Relaxed structures from a DFT study of In on Hf's site near the interface of amorphous HfO2 on amorphous In3GaZn2O8

They can include metastable forms and reference structures, such as a clean host or a free molecule. Learned potentials proposed many of the starting structures, and made any amorphous part.

A periodic cell (Ga20Hf79In61O320Zn40, net moment 1 μB), relaxed in HSE06:
520
Lattice="11 11 0 -11 11 0 0 0 26.6804" pbc="T T T"
O 4.34 5.721 0.326
In 1.712 9.231 0.274
O 4.332 16.813 0.326
In 1.704 20.238 0.262
O -5.987 11.042 0.533
O 4.842 11.111 0.597
Ga 0.876 4.118 0.742
O -7.528 8.306 0.716
O 3.454 8.26 0.711
Ga 0.824 15.071 0.764
O -0.474 5.41 0.934
O -0.504 16.396 0.926
In -1.356 12.816 0.96
In -1.231 1.916 1.055
O 0.385 7.799 1.134
Zn -5.897 12.897 1.103
Zn 5.07 12.933 1.144
O 0.395 18.788 1.115
O -3.961 5.309 1.431
Zn 6.874 7.271 1.447
Zn -4.105 7.403 1.423
O 7.398 9.857 1.401
O -3.949 16.244 1.433
O -3.57 9.677 1.469
O -2.153 7.359 1.566
O -2.184 18.385 1.575
In -1.448 20.445 1.747
In -1.383 9.398 1.795
O 0.659 2.623 1.917
In 4.912 9.513 1.913
O 0.701 10.228 1.897
In -9.057 11.95 1.893
In 1.945 11.933 1.888
O 0.613 13.569 1.91
O 0.684 21.247 1.875
O 1.953 5.09 1.974
In -6.156 9.531 1.956
O 1.93 16.075 1.969
In 3.665 6.534 2.093
In 3.65 17.546 2.107
Zn -3.78 11.408 2.32
In -2.099 5.3 2.362
Ga 0.736 6.478 2.417
Zn 7.202 11.47 2.416
O -7.416 13.169 2.429
In -2.088 16.269 2.371
Ga 0.726 17.474 2.401
O -1.766 11.409 2.492
O 9.234 11.461 2.471
O 3.548 13.17 2.466
O -4.541 13.282 2.527
Zn -5.051 15.124 2.502
Zn 5.933 15.162 2.459
O 6.426 13.315 2.59
O -1.787 3.252 2.818
O -5.626 7.641 2.758
O 5.378 7.623 2.777
O -1.809 14.207 2.783
O -7.901 10.424 2.92
O 3.123 10.398 2.905
Zn 3.031 3.828 3.272
O 2.122 7.374 3.271
Zn 3.015 14.835 3.282
O 2.107 18.386 3.258
O 4.593 16.064 3.449
O 4.607 5.048 3.456
O -5.244 10.71 3.552
O 5.752 10.689 3.577
O -0.502 5.985 3.673
In 1.54 9.271 3.693
O -0.518 17.017 3.66
In 1.492 20.276 3.67
Zn -6.798 11.854 3.85
O -0.749 9.098 3.886
Zn 4.186 11.827 3.853
O -0.785 20.139 3.852
In 0.015 3.409 4.05
Zn -3.212 13.44 3.983
Zn 7.788 13.504 4.008
In 0.012 14.32 4.013
O -3.119 16.634 4.238
O 0.626 1.332 4.333
O -3.108 5.64 4.254
O 0.641 12.274 4.339
In -1.074 11.108 4.535
In 9.925 11.146 4.522
In -5.256 6.601 4.668
In 5.744 6.594 4.678
In -1.78 7.402 4.681
In -1.788 18.422 4.653
O 1.867 4.022 4.764
O 1.838 15.008 4.762
O -3.739 8.111 4.869
O 7.256 8.107 4.886
O 7.989 11.703 4.937
O -3.006 11.677 4.951
In -4.395 9.945 5.329
In 6.607 9.943 5.346
O -7.555 12.323 5.505
O 3.446 12.3 5.518
O -1.203 14.683 5.637
O -1.208 3.713 5.67
O 3.814 6.919 5.69
O -9.192 9.314 5.722
O -3.937 14.101 5.686
O 7.066 14.121 5.717
O 3.802 17.918 5.668
O 1.825 9.312 5.75
Ga -2.922 4.687 5.883
Ga -2.913 15.664 5.851
In 2.598 5.275 6.241
In 2.587 16.268 6.226
O -6.293 9.716 6.314
In -9.496 12.111 6.259
In 1.508 12.085 6.271
O -4.695 5.542 6.36
O 4.724 9.708 6.354
O -4.691 16.519 6.356
Ga -7.688 8.482 6.497
Ga 3.327 8.48 6.527
O -0.382 11.004 6.545
O 10.621 11.022 6.532
O -1.116 18.915 6.541
O -1.118 7.909 6.564
Ga -6.766 11.411 6.912
Ga 4.24 11.408 6.931
Zn -5.497 14.601 6.88
Zn 5.497 14.604 6.889
Zn 0.299 9.152 6.99
In -3.394 12.427 6.958
In 7.61 12.435 6.962
Zn 0.292 20.165 6.975
O -3.593 10.364 7.21
O 7.431 10.372 7.21
O -5.453 12.576 7.399
O 5.551 12.578 7.406
O 3.83 4.264 7.505
O -2.209 5.308 7.492
O 1.009 5.505 7.495
O 3.825 15.273 7.499
O -2.196 16.3 7.455
O 1.006 16.498 7.489
In -0.436 3.968 7.686
In -0.436 14.957 7.663
O 0.835 2.241 7.925
O -8.286 11.278 7.91
O 2.719 11.273 7.93
O 0.831 13.229 7.925
Ga -1.859 18.033 7.933
Ga -1.867 7.041 7.96
O -1.932 2.307 8.078
O -1.936 13.302 8.071
Zn -4.651 6.061 8.183
Zn -4.64 17.05 8.176
O 2.786 19.111 8.228
O 2.796 8.104 8.253
In -0.716 11.565 8.576
In 10.287 11.571 8.572
O 7.531 7.55 8.734
O -3.477 7.557 8.751
O -4.672 15.079 8.813
O 6.321 15.086 8.817
O 0.463 9.753 8.876
O 0.46 20.757 8.863
Zn 1.463 6.713 8.99
Zn 1.462 17.713 8.976
In -3.984 9.66 9.096
In 7.023 9.652 9.09
O -0.6 7.013 9.3
O -0.602 18.011 9.284
Zn -5.589 12.316 9.415
Zn 5.416 12.322 9.424
Zn -8.88 12.922 9.36
Zn 2.118 12.918 9.363
In -8.399 9.774 9.524
In 2.6 9.772 9.54
In 4.293 15.462 9.549
In 4.301 4.46 9.551
O -6.001 10.385 9.577
O 5.016 10.388 9.577
O -1.977 10.032 9.741
O 9.023 10.036 9.738
O -3.72 12.244 9.724
O 7.283 12.259 9.73
In -2.986 14.351 9.748
In -2.99 3.359 9.753
O -0.973 4.228 9.802
O -5.746 6.418 9.836
O 5.262 6.415 9.832
O -0.973 15.224 9.789
O -7.024 13.45 9.888
O 3.973 13.45 9.888
O 2.648 16.648 10.248
O 2.654 5.646 10.252
Ga -0.51 8.792 10.268
Ga -0.51 19.791 10.256
O -0.585 1.19 10.522
O -0.588 12.186 10.525
O 1.318 8.024 10.718
O -8.693 11.436 10.739
O 2.307 11.436 10.749
O 1.315 19.025 10.706
Ga -1.212 5.896 10.786
Ga -1.208 16.893 10.773
In -4.008 7.048 10.991
In 6.997 7.043 10.987
In 3.769 7.17 11.139
In 3.762 18.17 11.141
O 1.641 2.953 11.187
O -3.003 5.261 11.168
O -4.371 9.064 11.162
O 6.638 9.059 11.161
O 1.638 13.951 11.186
O -2.998 16.258 11.163
O -1.85 7.653 11.332
In -2.492 11.574 11.253
In 8.512 11.578 11.251
O -1.845 18.651 11.322
O -7.444 9.137 11.542
O 3.568 9.137 11.536
Ga -5.853 10.12 11.541
Ga 5.158 10.12 11.538
In -0.398 3.018 11.585
In -0.4 14.018 11.581
O -2.493 2.7 11.771
Zn -10.251 11.373 11.843
O -2.496 13.697 11.766
Zn 0.747 11.373 11.851
In -7.446 12.91 11.922
In 3.554 12.909 11.923
O 4.038 4.057 12.11
In 2.026 4.771 12.107
O -0.208 9.676 12.089
O 4.035 15.059 12.108
In 2.022 15.771 12.103
O -0.208 20.677 12.081
O -0.132 5.225 12.17
O -5.585 11.874 12.222
O 5.417 11.876 12.222
O -0.134 16.222 12.163
O -5.603 6.741 12.549
O 5.401 6.739 12.546
In 1.312 8.31 12.789
In 1.313 19.314 12.78
Zn -2.964 4.203 12.906
Zn -2.96 15.204 12.902
O -2.946 10.691 13.027
O 8.056 10.694 13.026
In -1.887 8.79 13.088
In -1.887 19.789 13.076
O -0.176 1.505 13.156
O 2.595 6.585 13.166
O -0.177 12.509 13.159
O 2.589 17.585 13.163
Ga 4.969 5.087 13.273
Ga 4.965 16.087 13.273
O -8.384 12 13.562
O 2.618 12.003 13.566
O -5.801 9.85 13.669
O 5.202 9.852 13.67
O -4.612 15.088 13.8
O 6.384 15.09 13.803
O 1.228 3.924 13.948
O -0.309 7.482 13.862
O -0.308 18.484 13.855
Zn -5.134 8.044 13.98
Zn 5.869 8.044 13.978
O 1.23 14.927 13.95
O -3.275 7.738 14.104
O 7.728 7.738 14.096
Hf -4.64 11.408 14.209
Hf 6.359 11.412 14.21
Zn -7.629 10.362 14.329
Zn 3.373 10.364 14.33
O -1.811 4.59 14.416
Hf -0.034 5.57 14.368
O -1.805 15.592 14.411
Hf -0.031 16.575 14.367
O 2.234 8.764 14.647
O 2.23 19.764 14.645
Hf 1.19 2.024 14.682
Zn -1.208 11.728 14.704
Zn 9.789 11.729 14.698
Hf 1.191 13.028 14.683
O 4.319 5.298 15.009
O 4.313 16.298 15.008
O -5.785 12.922 15.095
O 5.212 12.924 15.098
Hf 3.133 6.995 15.342
Hf 3.13 17.997 15.341
O -10.507 10.949 15.392
O 0.498 10.949 15.394
O -2.923 11.449 15.39
O 8.075 11.456 15.389
Zn -2.712 6.715 15.575
Zn -2.706 17.72 15.57
O -0.556 2.439 15.66
O -6.109 7.974 15.674
O 4.893 7.974 15.672
O -0.556 13.438 15.662
O 1.484 5.907 15.808
Hf -5.175 14.894 15.772
Hf 5.819 14.899 15.776
O 1.485 16.91 15.813
O -0.993 5.948 16.248
O -5.136 10.759 16.179
O 5.866 10.764 16.183
O -8.535 13.373 16.225
O 2.468 13.371 16.228
O -0.99 16.951 16.247
O -7.879 10.713 16.287
O 3.127 10.711 16.29
Hf -1.744 3.861 16.433
O -4.051 5.451 16.39
O -3.513 13.807 16.388
O 7.482 13.811 16.39
Hf -1.742 14.866 16.43
O -4.039 16.446 16.381
Hf -9.627 9.736 16.674
Hf 1.377 9.736 16.678
Hf -6.656 12.208 16.841
Hf 4.344 12.209 16.845
O -3.354 7.938 17.068
O 7.644 7.94 17.061
Hf -5.184 8.932 17.199
Hf 5.814 8.933 17.199
O 2.479 7.825 17.252
Hf -3.21 11.919 17.316
Hf 7.786 11.922 17.315
O -6.34 14.392 17.338
O 4.66 14.396 17.346
O 2.481 18.825 17.253
O -0.2 8.291 17.38
O -0.201 19.291 17.383
O 0.144 4.117 17.591
Hf 0.648 6.415 17.629
O 0.149 15.114 17.587
Hf 0.654 17.418 17.638
O -1.523 10.688 17.669
O 9.471 10.692 17.67
Hf 2.027 3.318 17.904
Hf 2.027 14.318 17.905
O -1.748 2.09 18.234
O -2.357 4.665 18.213
O -1.747 13.08 18.242
O -2.352 15.657 18.212
Hf -1.951 8.813 18.344
O -5.055 12.268 18.315
O 5.944 12.272 18.322
Hf -3.908 17.021 18.344
Hf -1.956 19.812 18.342
Hf -3.914 6.024 18.354
O -5.684 7.39 18.432
O 5.32 7.396 18.436
O -6.497 9.892 18.525
O 4.502 9.898 18.532
O -3.773 10.028 18.521
O 7.222 10.026 18.519
O -9.713 10.676 18.472
O 1.298 10.677 18.477
O 2.183 5.189 18.698
O -7.633 12.886 18.672
O 3.367 12.889 18.679
O 2.194 16.184 18.706
O 0.904 2.142 19.118
O 0.903 13.142 19.123
Hf -0.511 0.576 19.222
Hf -0.506 11.569 19.227
O -5.007 15.802 19.319
O 5.991 15.808 19.337
Hf -0.936 3.691 19.424
Hf -7.364 8.15 19.403
Hf 3.64 8.156 19.411
Hf -5.754 13.993 19.437
Hf 5.241 13.997 19.446
Hf -0.932 14.676 19.424
O -0.3 5.899 19.499
O -2.648 7.198 19.5
O -0.293 16.876 19.498
O -2.629 18.181 19.483
O 1.532 7.745 19.767
O 1.524 18.726 19.753
O -0.966 9.493 19.997
Hf -5.099 10.7 20.028
Hf 5.9 10.702 20.027
O -0.986 20.493 20.005
Hf -8.502 11.682 20.084
Hf 2.505 11.683 20.091
O -4.174 13.424 20.507
O 6.837 13.442 20.495
Hf 1.542 5.795 20.623
O 3.64 6.543 20.633
Hf 1.549 16.784 20.634
O -1.162 1.957 20.69
O -2.271 4.524 20.722
O -8.278 9.726 20.741
O -6.486 12.031 20.719
O 4.521 12.04 20.728
O -1.162 12.945 20.701
O -2.274 15.488 20.721
O 3.641 17.557 20.66
O 2.734 9.733 20.763
O -5.928 9.03 20.905
O 5.08 9.03 20.916
O 0.493 4.005 21.024
O -10.363 11.195 20.997
O 0.646 11.197 21.002
O 0.496 14.997 21.033
Hf -1.683 6.365 21.137
O -6.703 14.68 21.13
Hf -1.671 17.325 21.122
Hf 0.723 9.088 21.202
O 4.313 14.691 21.161
Hf 0.717 20.081 21.187
O -3.681 10.634 21.389
O 7.343 10.637 21.363
O -8.698 12.93 21.71
O 2.309 12.925 21.725
O 0.122 7.001 21.88
O 0.126 17.977 21.876
Hf -3.507 3.512 21.963
Hf -3.499 14.47 21.987
Hf 0.321 2.158 22.068
O -2.95 7.617 22.101
Hf 0.322 13.149 22.077
O -2.923 18.587 22.065
Hf 4.396 5.486 22.212
Hf 4.398 16.496 22.242
O -4.579 5.218 22.396
O -4.583 16.192 22.365
O 2.264 5.647 22.523
O 2.269 16.636 22.539
Hf -7.091 9.149 22.599
Hf 3.927 9.155 22.619
Hf 8.241 9.503 22.618
Hf -6.843 13.148 22.64
Hf -2.785 9.528 22.672
Hf 4.152 13.149 22.663
O 1.982 8.584 22.843
O -0.77 9.411 22.799
O 1.977 19.562 22.811
O -0.744 20.386 22.801
O -2.12 5.383 23.073
O -6.789 11.046 23.119
O 4.277 11.049 23.145
O -2.129 16.344 23.068
O -2.087 2.656 23.233
O 6.209 13.348 23.228
O 4.759 7.348 23.258
O -6.201 7.381 23.273
O -4.801 13.357 23.252
O -2.097 13.602 23.277
O 4.033 4.044 23.61
O 0.606 0.695 23.719
O 0.598 11.682 23.72
O 4.058 15.049 23.652
O 0.436 3.268 23.805
Hf -3.717 6.586 23.806
Hf 1.363 6.874 23.817
O 0.434 14.252 23.813
Hf -3.73 17.557 23.766
Hf 1.351 17.877 23.818
O 7.216 8.61 24.142
O 8.65 10.937 24.179
O -3.7 8.637 24.275
O -2.384 10.91 24.259
Hf -1.257 4.228 24.536
Hf -1.265 15.207 24.542
Hf 7.549 12.665 24.577
O -7.787 12.841 24.556
O 3.218 12.828 24.57
Hf -0.482 10.252 24.692
Hf -3.467 12.709 24.681
Hf -0.48 21.262 24.684
O -7.243 9.219 24.843
O -0.055 5.921 24.903
O 3.819 9.211 24.859
O -4.86 11.191 24.946
O -0.066 16.92 24.905
O -5.227 5.825 25.008
O 5.756 5.778 24.976
O 2.816 17.319 25.04
O 2.798 6.286 25.054
O 6.186 11.244 25.091
O 0.592 8.505 25.245
O 0.621 19.521 25.225
Hf 1.167 1.922 25.255
Hf -6.869 11.135 25.263
Hf 4.147 11.138 25.303
Hf 1.168 12.899 25.264
O -2.982 3.489 25.451
O -2.565 6.209 25.488
O -2.95 14.519 25.469
O -2.595 17.283 25.468
Hf 3.881 4.301 25.585
Hf -6.5 7.413 25.587
Hf 4.478 7.36 25.578
Hf 3.83 15.368 25.615
In 7.255 9.664 25.993
Hf -3.689 9.902 26.077
O -0.202 0.624 26.183
O -0.37 3.187 26.202
O -1.694 9.148 26.219
O -0.187 11.589 26.184
O -0.403 14.132 26.212
O -1.646 20.141 26.2
O 2.195 3.501 26.29
Zn -4.251 4.68 26.313
O -5.692 14.138 26.342
O 2.156 14.517 26.284
Zn -4.237 15.682 26.296
Hf -0.965 7.112 26.364
O 2.315 11.28 26.445
Hf -0.975 18.114 26.36
O -8.648 11.304 26.479
O 5.24 14.258 26.464
O -4.954 8.323 26.559
O -3.053 11.975 26.635
O 5.978 8.158 26.667
O 7.965 12.608 26.663
